Compound  System  Theory  Remark  Calculated HOMO–LUMO gap of the thin slab before reaction (including surface states) [eV]  Highest occupied level of the slab relative to the vacuum level before the reaction [eV]  pre-reaction slab LUMO (vs. vacuum) [eV]  Calculated thin-slab band gap including surface states at the transition state [eV]  Calculated E$_{gap}$ (thin slab, incl. surface states, after reaction, any gas product removed) [eV]  E$_{HOMO}$ − E$_{vac}$ of the slab after the reaction step with any gaseous product removed [eV]
α-cristobalite SiO2(101) with 4.9 single silanols per nm²  reaction Y-O-H* + LaCp3 → Y-O-La(C5H5)2* + CpH (next cycle's ligand exchange; following O-H* + YCp3 → O-Y(C5H5)2* + CpH and then O-Y(C5H5)2* + H2O → O-Y(C5H5)(OH)* + CpH and then O-Y(C5H5)(OH)* + H2O → O-Y(OH)2* + CpH; the grafted Y is bonded to three O and one OH of the surface), 1.63 nm² cell  HSE06-D3(BJ)//r2SCAN+rVV10  a surface group had already gained or lost an atom, unlike in the equation; the starting fragment isn't quite the equation's  6.60  -7.75  -1.15  3.80  4.23  -5.65